[r²SCAN] Cu(111)/Si-terminated 3C-SiC(111) coincidence interface containing B, solute replacing Cu, d = 1.1 Å from the interface plane, solute density 1/0.72 nm⁻², coincidence cell 13:9, twist 13.9°, ε(SiC) = -1.4%, -1.4% (remark: not checked against measurements; an idealized interface, with no sites tried inside the SiC): segregation energy from an interstitial site in bulk Cu (negative if bound) = -0.43 eV
[r²SCAN] B at the coincidence heterointerface formed by Ta-terminated trigonal Ta2N(0001) and Cu(111), one solute atom per 0.72 nm², with Ta2N strained -1.2% and -1.2% to fit a 13:9 surface-cell match at 13.9° rotation (remark: not checked against measurements; an idealized interface, with no sites tried inside the Ta2N): segregation energy from an interstitial site in bulk Cu (negative if bound) (most stable site) = -1.56 eV
[r2SCAN+rVV10] hydrogen at the coherent interface between copper (111) and bilayer hexagonal BN, minimum-energy interstitial site, 1 solute atom/0.66 nm², supercell matching 1:1 surface cells, rotation θ = 0°, ε(BN) = 0.7%, 0.7% (remark: not checked against measurements; an idealized interface, with no sites tried inside the BN): segregation energy from an interstitial site in bulk Cu (negative if bound) = -0.63 eV